Simulation summary

At the LDA level, BN in F-43m shows a conduction-band effective mass of 0.38 mₑ.
According to HSE06, chalcopyrite cadmium silicon diarsenide (uniaxial [001] strain of -1%) has a conduction-band effective mass of 0.09 mₑ.